First-principles data

We ran r2SCAN+rVV10 on CF3COOH adsorbed on amorphous SiO2 with 4.1 Si-CH3 per nm² (coverage 0.69 per nm², intact) (remark: not checked against measurements; one small patch, and a learned potential made the glass) and found that its E_ads (negative for stable adsorption) is -0.72 eV. We ran DFT-PBEsol on Ru on a lattice site in Ag [#225] (remark: this method missed its lab check) and found that its isotropic elastic dipole (positive for lattice expansion) is -2.6 eV. When the Li-H pair (Li_Zn–H_i) in InGaZnO4 [#10] (Ga and Zn ordered in rows, charge +1, spin 1/2, about C1 symmetry, nucleus: In with 6 O at 2.14 to 2.29 Å and 1 H at 2.41 Å, 4.75 Å from the atom with the most spin) is calculated with r2SCAN on HSE06 geometries (remark: the isotropic part lacks core polarization), the A_iso(¹¹⁵In) is -43.6 MHz and the anisotropic ¹¹⁵In hyperfine interaction constant b (A∥ = a + 2b) is 0.76 MHz. We ran transition-state theory on rev-vdW-DF2//r2SCAN+rVV10 on the reaction O-H* + HfCp2Me2 → O-Hf(C5H5)Me2* + CpH (HfCp2Me2 = bis(cyclopentadienyl)dimethylhafnium) at a full inhibitor layer of aniline (bound by aniline + OH* → C6H6N* + H2O; 4.2 per nm²), less one molecule per cell, on amorphous HfO2 with 6.7 OH/nm² (surface cell area 1.19 nm², p = 10 Pa) (remark: not checked against measurements; a surface atom is drawn up, over an unknown barrier; an unconfirmed saddle; one patch of a glass that a learned potential made; with estimated vibrations) and found that its log10 of the net rate per site in s⁻¹ at 150 °C, ignoring competing reactions is -27.1, its log10 of the net rate per site in s⁻¹ at 250 °C, ignoring competing reactions is -22.5 and its log10 of the net rate per site in s⁻¹ at 350 °C, ignoring competing reactions is -19.3.